First-principles data

[DFT (r2SCAN)] V3RhC [C2/m]: N_3d(EF) of V in states/(eV·V atom) = 1.10, N_4d(EF) of Rh in states/(eV·Rh atom) = 0.54, N_2p(EF) of C in states/(eV·C atom) = 0.053
[DFT (r2SCAN)] Lu3TlN [Pm-3m]: interband contribution to ε2 at 0.5 eV = 0.02, interband contribution to ε2 at 0.75 eV = 0.00, interband contribution to ε2 at 1 eV = 1.5, interband contribution to ε2 at 1.25 eV = 5.9, interband contribution to ε2 at 1.5 eV = 12, interband contribution to ε2 at 2 eV = 26
[DFT (r2SCAN)] Ca4LaGa5 [P4/mmm]: resistivity–mean free path product along the worst axis = 17.1 ×10⁻¹⁶ Ω m²
[r²SCAN+rVV10] C10H13BiCl2O2 [P-1]: shear modulus of elasticity = 5.1 GPa, Young's modulus = 13.4 GPa, Poisson's ratio ν = 0.32, ρ_calc = 2.45 g cm⁻³, bulk modulus B = 12.2 GPa, AU = 2.0
[DFT (r2SCAN)] β-LaYbS3: resistivity–mean free path product along the worst axis = 860 ×10⁻¹⁶ Ω m²
[DFT (r2SCAN)] Pd7Ga [Fm-3m]: unscreened Drude plasma frequency ħω_p = 4.37 eV, lowest plasmon energy = 22.61 eV, −ε1/ε2 at 633 nm = 0.79, percentage of solar radiation absorbed by an opaque slab = 28 %, VLT (10 nm film) = 25 %, avg. Im ε_inter for λ from 800 to 2500 nm = 71
[DFT (r2SCAN)] AgAl6 [R-3m]: real permittivity ε′ at 633 nm = -46, imaginary relative permittivity (2nk) at 633 nm = 31
[DFT (r2SCAN)] Mg2Al3Sn [R-3m]: reflectance at 450 nm = 82 %, reflectance at 550 nm = 79 %, reflectance at 633 nm = 78 %, reflectance at 650 nm = 78 %
[r²SCAN+U] LiMn(HPO4)2 [P21212]: E_hull = 9 meV per atom, ρ_calc = 3.00 g cm⁻³
[DFT (r2SCAN)] Sr4Ag3Zn [Pmm2]: ħω_p = 3.69 eV, vF,rms = 5.41 ×10⁵ m/s, resistivity–mean free path product (ρλ) = 21.5 ×10⁻¹⁶ Ω m², minimum plasma energy ħω_p = 3.09 eV, maximum plasma frequency = 4.41 eV, resistivity–mean free path product along the best axis = 15.7 ×10⁻¹⁶ Ω m²
[r²SCAN+rVV10 shifted to the HSE06 gap] RaSe2 [C2/c]: theoretical energy difference ΔE (absorption onset minus band gap) = 0.25 eV, direct-transition absorption onset at α = 10 × 10⁴ cm⁻¹ = 2.27 eV, coefficient of direct absorption for 589 nm light = 1.7 per μm, limiting efficiency of a 0.5-micrometre-thick solar cell based on the direct absorption spectrum = 19.1 %
[DFT (r2SCAN)] Au6InGe2 [C2/m]: color coordinate L* = 89, a* value = 0.00, colour coordinate b* = 2, chroma in the CIE L*a*b* colour space = 2